Computed values

[HISS] 4H-SiC, substitutional Pt impurity at the Si site, at the h site of Si, total magnetic moment 2 μ_B for q = 0 and 3 μ_B for q = -1 (remark: the spin is unsure): mass-weighted displacement ΔQ between the charge states (0/-1) = 0.71 amu^½ Å, largest displacement of an atom between the charge states (0/-1) = 0.08 Å
[DD-r²SCAN] GaN, substitutional Na impurity at the Ga site, net spin moment: 3 μB for charge +1, 2 μB for charge 0 (remark: the spin is unsure): mass-weighted displacement ΔQ between the charge states (+1/0) = 1.78 amu^½ Å, largest displacement of an atom between the charge states (+1/0) = 0.12 Å